r2SCAN predicts that HfZrTi2O8 (I-4m2) has a theoretical minimum vertical band gap of 3.894 eV.
PET-MAD-S 1.6+D3(BJ) (machine-learned potential) gives a neutral vacancy on the sulfur sublattice (site 3 of 4) in WMo<sub>3</sub>S<sub>4</sub>Se<sub>4</sub> (Cm) (24-atom supercell, referenced to the pure elements) a formation enthalpy of 3.37 eV.
PBEsol predicts that the TaNbTe<sub>8</sub>(1 0 0) surface (P422) (19.4 Å slab) has a nearest-neighbor distance averaged over all atoms of 2.865 Å, a slab thickness between the outermost nuclei of 17.21 Å and a shortest interatomic distance d<sub>min</sub> of 2.842 Å.
PBEsol predicts that a 2D slab of W<sub>4</sub>TeSe<sub>7</sub> has a ΔE<sub>f</sub> of -0.51 eV per atom.